Within r²SCAN+rVV10 with dielectric-dependent hybrid r²SCAN band edges, the cubic CdS(100)/cubic CdSe(100) heterojunction, fit 4 (remark: this method missed its lab check) is found to have a conduction offset (film less substrate) of 0.28 eV. Within DFT (r2SCAN), the Ga2AsSb(001)/Bi interface is found to have an interface energy of 0.54 J/m². Within r²SCAN+rVV10 with HSE06 band edges, a monoclinic Ni3Sn4(100) contact on β-BaCu4S3(010) (remark: this method failed a lab check: a barrier's change between two metals on one substrate) is found to have an electron barrier of 0.07 eV and a hole barrier of 0.80 eV. a tetragonal NbP(001) contact on tetragonal K2HgO2(001) was studied in r²SCAN+rVV10 with HSE06 band edges (remark: this method failed a lab check: a barrier's change between two metals on one substrate), where its electron barrier equals 2.31 eV and its hole barrier equals 0.98 eV. Within DFT (r2SCAN), Sr on In2AsP(001) is found to have an interface energy of -3.61 J/m². largely disordered BeW on amorphous HfO2 with 2 O/nm² between them was studied in DFT (r2SCAN) (remark: a learned potential made the glass; this method failed its lab check), where its effective work function equals 3.947 eV. Al_Si at the WSi2(110)/Si(001) interface (1.12×10¹⁴ cm⁻²) was studied in hybrid DFT (HSE06) (remark: an idealized interface; the same calculation in r2SCAN failed its lab check), where its segregation energy (from the interior of Si) equals -1.60 eV, its segregation energy (from the interior of WSi2) equals -0.46 eV, its partition energy (inside WSi2 less inside Si) equals -1.14 eV and its shift of the electron barrier (doped less clean) equals -0.08 eV. crystalline W3HfC4 on amorphous Al2O3 with 2 O/nm² between them was studied in r²SCAN with HSE06 band edges (remark: a learned potential made the glass; doubtful), where its hole barrier equals 3.193 eV.